WBr* → W* + Br* elementary step on the (112) facet of tetragonal WSi2 (Si termination, 14.5 Si/nm² precoverage), simulation cell of 1.24 nm² in the surface plane by optB88-vdW//rev-vdW-DF2 (remark: the same calculation in rev-vdW-DF2 missed its lab check on clean surfaces' barriers; the barrier may be too high, as the path starts above the reactants' lowest state; the search may have missed a lower arrangement of the layer) -> ΔΔE_TS (covered − clean, each vs. gas phase) -0.04 eV